Computed values

Crystal	Symmetry	System	Theory	Volume [Å³ per atom]
La2AuAg3	Pmm2, No. 25	-	vdW-DF-cx	23
InGa4As2Sb3	R3m, No. 160	uniaxial strain ε = -0.75% along [0001]	HSE	28
FeGaAl	I4mm	-	GGA-PBEsol	12
ZrTiSnS6	P3m1	-	r2SCAN+rVV10	22
Sc4O	Pm-3m, No. 221	-	r²SCAN	19
TiSi2C3	P3m1, No. 156	under biaxial strain of +1% in the (10-10) plane	r²SCAN	11
Ga3BN4	P-43m, No. 215	-	TPSS	10
YLaInSn	F-43m, No. 216	-	HSE	29
ordered MgSe0.8Te0.2	R3m, No. 160	-	vdW-DF	30
Pt2Al	I4/mmm	-	r²SCAN	15
ScAgGa	Imm2	-	r²SCAN	18
Ba2Cu3Ga	Pmm2, No. 25	-	MACE-MPA-0 (machine-learned potential)	26